Calculated properties

At the HSE06 ΔSCF on r2SCAN+rVV10 geometries level, a surface Zn atom (bonded to 2 O and 2 F, and to Cl of the adsorbate; 2.6 Å below the adsorbate-free surface's top heavy atom) beside intact adsorbed MoO2Cl2 on fluorinated hexagonal (wurtzite) ZnO(10-10) with a surface F density of 11.9 nm⁻² (adsorbed at an areal density of 0.75/nm²) (remark: its lab check passed, but had no case like this; the surface is metastable, as it has a lower form; partly dissociated, with a bond stretched by over 18%; at best metastable, as a reacted form is lower; a bond of the surface opens) shows a core-level Zn 2p3/2 binding-energy shift (relative to the substrate's own line) of 0.60 eV.